Relaxed structures from a DFT study of Al on Si's site next to Zn on Si's site in Si (Fd-3m)

They can include metastable forms and reference structures, such as a clean host or a free molecule. Learned potentials proposed many of the starting structures, and made any amorphous part.

A periodic cell (AlSi254Zn, net moment 1 μB), relaxed in r2SCAN:
256
Lattice="-10.8885 10.8885 10.8885 10.8885 -10.8885 10.8885 10.8885 10.8885 -10.8885" pbc="T T T"
Si 8.182 10.874 -8.159
Si 6.805 9.524 -6.804
Si 8.16 8.157 -5.446
Si 14.959 4.1 -4.095
Si 6.8 6.8 -4.081
Si 12.141 6.786 -4.077
Si 9.505 9.517 -4.062
Si 6.803 12.248 -4.086
Si 4.082 14.973 -4.084
Si 5.442 2.722 -2.724
Si 16.326 2.735 -2.729
Si 2.72 5.444 -2.721
Si 8.161 5.44 -2.719
Si 13.584 5.459 -2.741
Si 5.44 8.165 -2.722
Si 10.851 8.162 -2.689
Si 8.147 10.891 -2.708
Si 5.441 13.611 -2.724
Si 2.722 16.335 -2.719
Si 4.084 1.362 -1.362
Si 14.975 1.367 -1.363
Si 1.36 4.083 -1.359
Si 6.801 4.081 -1.359
Si 12.247 4.084 -1.364
Si 4.08 6.806 -1.361
Si 1.36 9.525 -1.362
Si 6.794 9.523 -1.351
Si 4.083 12.238 -1.371
Si 9.504 6.801 -1.336
Si 0.015 -0.015 0.032
Si 10.891 -0.001 0.001
Si 16.337 0.004 0.001
Si 2.726 2.725 0.002
Si 8.172 2.725 -0.001
Si 13.611 2.724 -0.003
Si 5.444 5.449 -0.001
Si 10.888 5.443 0.003
Si 2.719 8.166 0.001
Si 8.152 8.168 0.016
Si 0.001 10.886 0.001
Si 5.437 10.888 0.006
Si 2.72 13.595 -0.014
Si 4.086 14.946 1.34
Si 1.351 17.665 1.344
Si 9.531 -1.361 1.361
Si 14.973 -1.358 1.36
Si 1.397 1.345 1.382
Si 6.812 1.366 1.359
Si 12.251 1.363 1.36
Si 17.705 1.354 1.367
Si -1.354 4.072 1.367
Si 4.087 4.089 1.36
Si 9.531 4.084 1.364
Si 14.974 4.086 1.353
Si 1.358 6.804 1.36
Si 6.798 6.807 1.372
Si 12.252 6.806 1.359
Si 4.078 9.525 1.365
Si 9.528 9.528 1.362
Si 1.361 12.246 1.361
Si 6.808 12.245 1.361
Si -1.345 20.38 1.382
Si 10.888 -2.722 2.724
Si 16.331 -2.722 2.721
Si 2.827 0.03 2.745
Si 8.17 0.003 2.721
Si 13.611 0.002 2.721
Si 0.015 2.707 2.729
Si 10.892 2.723 2.723
Si 16.336 2.721 2.717
Si 5.48 2.761 2.718
Si 2.722 5.446 2.721
Si 13.613 5.444 2.719
Si 8.182 5.461 2.723
Si -0.002 8.166 2.721
Si 5.439 8.169 2.73
Si 10.894 8.17 2.721
Si -2.723 10.885 2.723
Si 2.722 10.889 2.724
Si 8.168 10.888 2.725
Si -0.003 13.607 2.721
Si 5.445 13.607 2.721
Si 2.717 16.301 2.686
Si -0.029 18.95 2.745
Zn 1.187 -1.187 3.861
Si 9.529 -4.085 4.086
Si 14.971 -4.081 4.086
Si 6.809 -1.356 4.083
Si 12.251 -1.361 4.082
Si -1.342 1.342 4.097
Si 4.139 1.411 4.079
Si 9.531 1.364 4.083
Si 14.972 1.364 4.08
Si 1.365 4.083 4.085
Si 6.83 4.108 4.085
Si 12.252 4.086 4.082
Si -1.364 6.805 4.08
Si 4.081 6.806 4.086
Si 9.537 6.816 4.085
Si 1.361 9.526 4.082
Si 6.806 9.529 4.087
Si -1.364 12.246 4.083
Si 4.085 12.248 4.085
Si 1.356 14.968 4.083
Si -1.411 17.638 4.079
Si 10.887 -5.447 5.449
Si 8.166 -2.72 5.441
Si 13.609 -2.723 5.444
Si 5.485 0.047 5.446
Si 10.888 -0.003 5.442
Si 16.33 0 5.44
Si -2.721 2.721 5.446
Si 2.731 2.729 5.443
Si 8.187 2.742 5.443
Si 13.611 2.723 5.443
Si -5.443 5.443 5.444
Si 0 5.447 5.44
Si 5.448 5.45 5.445
Si 10.898 5.453 5.444
Si -2.723 8.166 5.443
Si 2.723 8.168 5.444
Si 8.169 8.17 5.447
Si 0.003 10.889 5.442
Si 5.447 10.89 5.449
Si -2.742 13.59 5.443
Si 2.72 13.61 5.441
Si -0.047 16.292 5.446
Al 2.761 -2.761 5.488
Si -0.013 0.013 5.536
Si 9.523 -6.805 6.811
Si 14.968 -6.806 6.806
Si 6.788 -4.071 6.793
Si 12.248 -4.084 6.806
Si 9.528 -1.363 6.806
Si 14.971 -1.363 6.802
Si 4.102 -1.253 6.811
Si 1.372 1.384 6.827
Si 6.837 1.389 6.81
Si 12.251 1.357 6.8
Si -1.359 4.085 6.803
Si 4.088 4.089 6.808
Si 9.541 4.095 6.806
Si -4.085 6.806 6.805
Si 1.363 6.806 6.802
Si 6.806 6.809 6.806
Si 12.252 6.81 6.808
Si -6.81 9.525 6.808
Si -1.357 9.526 6.8
Si 4.084 9.529 6.806
Si 9.527 9.531 6.81
Si -4.095 12.236 6.806
Si 1.362 12.249 6.806
Si 6.805 12.254 6.811
Si -1.389 14.94 6.81
Si 5.43 -2.696 8.148
Si 10.885 -8.17 8.176
Si 8.153 -5.437 8.159
Si 10.887 -2.725 8.168
Si 2.727 0.038 8.199
Si 8.172 0.002 8.168
Si 13.608 -0.007 8.161
Si -0.003 2.742 8.181
Si 5.448 2.727 8.169
Si 10.889 2.716 8.159
Si -2.723 5.447 8.165
Si 2.723 5.449 8.166
Si 8.167 5.447 8.165
Si -5.446 8.166 8.169
Si 0.007 8.169 8.161
Si 5.445 8.168 8.167
Si 10.889 8.169 8.171
Si -8.169 10.888 8.171
Si -2.716 10.888 8.159
Si 2.725 10.89 8.168
Si 8.17 10.892 8.176
Si -0.002 13.605 8.168
Si 9.538 -9.538 9.548
Si 6.804 -6.804 9.526
Si 4.07 -4.07 9.503
Si 9.522 -4.086 9.526
Si 1.36 -1.36 9.523
Si 6.804 -1.358 9.524
Si -1.359 1.359 9.525
Si 9.531 1.359 9.529
Si -4.081 4.081 9.523
Si 1.366 4.095 9.537
Si 6.807 4.087 9.529
Si 12.25 4.071 9.516
Si -6.808 6.808 9.535
Si -1.35 6.805 9.518
Si 4.083 6.808 9.527
Si 9.526 6.804 9.527
Si -9.526 9.526 9.535
Si -4.071 9.526 9.516
Si 1.363 9.529 9.527
Si 6.805 9.528 9.529
Si -1.359 12.246 9.529
Si 4.088 1.385 9.552
Si 8.168 -8.168 10.891
Si 5.436 -5.436 10.872
Si 10.885 -5.448 10.889
Si 2.72 -2.72 10.885
Si 8.164 -2.722 10.886
Si 0.001 -0.001 10.889
Si 5.445 0.001 10.891
Si -2.722 2.722 10.89
Si 2.721 2.737 10.904
Si 8.164 2.717 10.887
Si -5.444 5.444 10.888
Si 5.439 5.445 10.888
Si 10.883 5.426 10.872
Si 0 5.452 10.894
Si -8.171 8.17 10.904
Si -2.707 8.169 10.874
Si 2.723 8.169 10.889
Si 8.164 8.163 10.89
Si -5.426 10.894 10.872
Si 6.802 -4.086 12.242
Si 4.083 -1.363 12.248
Si 9.525 -1.362 12.248
Si -1.357 4.081 12.25
Si 9.522 4.077 12.248
Si -4.057 6.802 12.228
Si 6.799 6.801 12.249
Si -6.777 9.538 12.233
Si 1.36 1.361 12.251
Si 6.804 1.358 12.252
Si 4.081 4.091 12.26
Si 1.364 6.81 12.254
Si 8.167 -5.448 13.605
Si 5.445 -2.725 13.608
Si 2.718 -0.005 13.61
Si 0.001 2.721 13.613
Si 5.428 2.707 13.611
Si -2.718 5.443 13.61
Si 2.72 5.449 13.618
Si 8.128 5.408 13.607
Si -5.412 8.172 13.574
Si -6.788 6.788 14.863
Si 6.807 -6.807 14.967
Si 4.084 -4.084 14.97
Si 1.361 -1.361 14.973
Si 6.803 -1.364 14.971
Si -1.362 1.362 14.974
Si 4.072 1.351 14.974
Si -4.084 4.084 14.969
Si 1.36 4.083 14.975
Si 6.78 4.058 14.973
Si 2.723 -2.723 16.334
Si 0 0 16.336
Si 5.436 -0.009 16.333
Si -2.723 2.723 16.336
Si 2.718 2.719 16.335
Si 5.439 5.44 16.333
Si -5.459 5.459 16.31
Si 1.358 1.361 17.699

A periodic cell (AlSi254Zn, charge -1), relaxed in r2SCAN:
256
Lattice="-10.8885 10.8885 10.8885 10.8885 -10.8885 10.8885 10.8885 10.8885 -10.8885" pbc="T T T"
Si 9.527 9.53 -9.528
Si 10.895 8.175 -8.167
Si 9.536 6.816 -6.806
Si 8.154 8.168 -5.457
Si 5.446 5.447 -5.443
Si 10.89 5.445 -5.446
Si 8.165 13.608 -5.446
Si 5.443 16.306 -5.42
Si 9.529 4.084 -4.082
Si 14.969 4.085 -4.081
Si 6.802 6.808 -4.083
Si 12.246 6.804 -4.085
Si 9.508 9.527 -4.102
Si 6.793 12.248 -4.092
Si 4.083 14.953 -4.065
Si 5.446 2.723 -2.719
Si 10.89 2.72 -2.722
Si 16.336 2.731 -2.719
Si 8.162 5.443 -2.723
Si 13.61 5.448 -2.718
Si 5.442 8.167 -2.721
Si 10.863 8.166 -2.749
Si 2.719 10.886 -2.721
Si 8.149 10.887 -2.739
Si 5.442 13.598 -2.711
Si 2.722 16.315 -2.705
Si 4.08 1.361 -1.363
Si 14.974 1.365 -1.362
Si 6.802 4.083 -1.358
Si 12.246 4.081 -1.362
Si 4.08 6.804 -1.362
Si 9.524 6.801 -1.365
Si 6.803 9.526 -1.361
Si 12.212 9.514 -1.392
Si 4.081 12.241 -1.353
Si 9.501 12.251 -1.384
Si 6.802 14.971 -1.359
Si 9.536 1.36 -1.35
Si 14.928 6.831 -1.335
Si 1.361 14.962 -1.35
Si 10.895 0 0.008
Si 16.333 0.002 -0.001
Si 2.718 2.724 -0.003
Si 8.154 2.709 0.002
Si 13.612 2.726 0
Si 5.442 5.445 0.001
Si 10.863 5.418 0
Si 2.719 8.165 -0.001
Si 8.167 8.165 -0.001
Si 13.511 8.179 0.013
Si 5.445 10.885 0.004
Si 10.856 10.889 -0.044
Si 2.722 13.603 0.008
Si 8.162 13.611 -0.002
Si 0.012 16.344 0.002
Si 12.212 6.774 1.348
Si 4.083 -1.362 1.362
Si 9.527 -1.362 1.364
Si 14.972 -1.36 1.36
Si 1.36 1.361 1.361
Si 6.796 1.352 1.362
Si 12.253 1.364 1.364
Si 17.694 1.365 1.358
Si -1.364 4.085 1.363
Si 4.079 4.082 1.36
Si 9.508 4.064 1.36
Si 14.968 4.091 1.364
Si 1.356 6.804 1.358
Si 6.803 6.805 1.36
Si 4.081 9.526 1.36
Si 9.531 9.525 1.359
Si 1.357 12.245 1.363
Si 6.806 12.25 1.364
Si -1.343 14.99 1.36
Si 4.083 14.971 1.364
Si 1.369 17.702 1.362
Si 5.445 -2.724 2.725
Si 10.886 -2.725 2.726
Si 2.721 0 2.723
Si 8.164 -0.003 2.725
Si 13.61 0 2.722
Si 19.053 0.002 2.72
Si -0.002 2.723 2.72
Si 5.435 2.715 2.722
Si 10.887 2.722 2.723
Si 16.332 2.726 2.72
Si 2.719 5.445 2.72
Si 8.149 5.427 2.721
Si 13.608 5.454 2.724
Si 10.856 8.122 2.722
Si -0.005 8.167 2.72
Si 5.445 8.171 2.719
Si 2.721 10.888 2.722
Si 8.17 10.885 2.719
Si -0.001 13.611 2.723
Si 5.446 13.612 2.726
Si -2.706 16.349 2.721
Si 2.724 16.334 2.725
Si 4.085 -4.084 4.088
Si 9.527 -4.089 4.089
Si 14.968 -4.085 4.084
Si 1.364 -1.359 4.086
Si 6.805 -1.364 4.088
Si 12.248 -1.362 4.083
Si 17.685 -1.36 4.075
Si -1.361 1.36 4.082
Si 4.08 1.357 4.086
Si 9.528 1.36 4.083
Si 14.968 1.364 4.079
Si -4.083 4.081 4.086
Si 1.361 4.082 4.082
Si 6.793 4.074 4.082
Si 12.25 4.086 4.082
Si -1.36 6.804 4.086
Si 4.081 6.813 4.075
Si 9.501 6.782 4.085
Si 14.984 6.774 4.12
Si 12.243 9.42 4.089
Si -4.053 9.514 4.12
Si 1.357 9.53 4.079
Si 6.806 9.53 4.084
Si -1.365 12.248 4.082
Si 4.083 12.25 4.083
Si -4.061 14.997 4.085
Si 1.361 14.97 4.083
Si 2.724 -2.722 5.449
Si 13.606 -2.725 5.446
Si -0.001 0.001 5.444
Si 5.443 -0.003 5.449
Si 10.887 -0.002 5.445
Si 16.323 0 5.437
Si 2.72 2.722 5.444
Si 8.165 2.72 5.442
Si 13.609 2.722 5.445
Si 0.001 5.445 5.442
Si 10.885 5.441 5.447
Si 5.442 5.455 5.432
Si 2.722 8.175 5.437
Si 8.162 8.164 5.445
Si -0.001 10.889 5.445
Si 5.446 10.892 5.446
Si 10.908 10.858 5.424
Si -2.72 13.613 5.447
Si 2.723 13.611 5.445
Si 5.448 -5.442 5.453
Si 8.163 -2.727 5.453
Si 13.61 8.122 5.476
Si -2.697 8.166 5.469
Si -5.401 10.888 5.476
Si 9.527 -6.806 6.805
Si 6.792 -4.071 6.827
Si 12.243 -4.089 6.805
Si 4.079 -1.358 6.813
Si 9.525 -1.36 6.807
Si 14.968 -1.362 6.805
Si 1.362 1.36 6.809
Si 6.806 1.363 6.804
Si 12.249 1.36 6.804
Si -1.363 4.084 6.803
Si 4.083 4.101 6.787
Si 9.526 4.08 6.806
Si -4.08 6.801 6.808
Si 1.361 6.816 6.796
Si 6.802 6.807 6.805
Si 12.247 6.782 6.831
Si -1.343 9.527 6.824
Si 4.083 9.53 6.805
Si 9.53 9.526 6.802
Si 1.361 12.249 6.804
Si -4.061 12.251 6.831
Si 6.81 12.255 6.805
Si 5.443 2.747 8.14
Si 2.722 5.461 8.149
Si 8.162 -5.441 8.17
Si 13.61 -5.447 8.164
Si 5.427 -2.706 8.199
Si 10.879 -2.727 8.169
Si 2.72 0.001 8.176
Si 8.162 -0.001 8.17
Si -0.004 2.725 8.163
Si 10.89 2.72 8.167
Si -2.722 5.443 8.17
Si 8.166 5.447 8.166
Si -5.444 8.165 8.165
Si 0.012 8.168 8.178
Si 5.442 8.168 8.167
Si 10.887 8.164 8.169
Si -8.164 10.885 8.162
Si -2.706 10.887 8.183
Si 2.724 10.891 8.168
Si 8.168 10.888 8.164
Si 9.527 -9.522 9.521
Si 6.792 -6.784 9.54
Si 12.243 -6.806 9.521
Si 9.505 -4.071 9.54
Si 12.244 -1.364 9.527
Si 4.095 1.397 9.497
Si 9.528 1.363 9.526
Si 1.359 4.109 9.505
Si 6.808 4.085 9.524
Si -6.805 6.805 9.528
Si -1.362 6.808 9.53
Si 4.083 6.806 9.527
Si 9.527 6.807 9.53
Si -4.084 9.526 9.528
Si 1.369 9.529 9.536
Si 6.806 9.529 9.526
Si 6.778 -1.318 9.553
Si 2.721 2.753 10.844
Si 10.886 -10.885 10.886
Si 8.163 -8.158 10.884
Si 5.427 -5.411 10.904
Si 10.879 -5.442 10.884
Si 8.132 -2.706 10.904
Si 10.883 -0.003 10.889
Si 5.43 0.099 10.902
Si 8.192 2.747 10.889
Si -5.446 5.445 10.89
Si -0.002 5.447 10.886
Si 5.445 5.443 10.887
Si -8.164 8.171 10.887
Si -2.724 8.167 10.89
Si 2.724 8.165 10.893
Si 8.165 8.168 10.89
Si -5.449 10.885 10.887
Zn 4.28 -1.559 12.051
Si 1.354 1.367 12.142
Si 6.835 1.397 12.237
Si -1.358 4.079 12.249
Si 4.085 4.078 12.247
Si 6.805 6.806 12.249
Si 6.778 -4.057 12.293
Si 9.519 -1.358 12.253
Si -4.083 6.804 12.252
Si 1.36 6.804 12.252
Si 8.162 -5.441 13.61
Al 2.693 0.028 13.639
Si 8.156 0.001 13.612
Si 0.019 2.702 13.58
Si 5.488 2.753 13.611
Si -2.72 5.441 13.611
Si 2.725 5.44 13.607
Si 5.439 8.165 13.608
Si 5.43 -2.709 13.71
Si -1.338 1.347 14.958
Si 4.19 1.367 14.978
Si -4.078 4.082 14.977
Si 1.374 4.059 14.958
Si -2.706 2.713 16.324
Si 2.752 2.702 16.312
Si 0.008 5.428 16.324
Si 4.085 -1.364 17.689
Si 1.374 1.347 17.67
Si 4.083 4.079 17.69
Si 0.008 2.713 19.038
Si 1.36 -1.359 20.414
